First-principles data

According to RPBE//r2SCAN+rVV10, the reaction Hf* + 4 F* + 2 Sn(acac)2(g) → Hf vacancy + HfF2(acac)2(g) + 2 SnF(acac)(g) at a top Hf atom (originally bonded to 5 F and 1 O) on a-HfO2 with 6.7 F/nm² (1.19 nm² cell) (remark: r2SCAN+rVV10 missed its lab check on which materials etch; one patch of a glass that a learned potential made; the surface is metastable, as it has a lower form) has a net reaction energy per atom removed of 0.57 eV.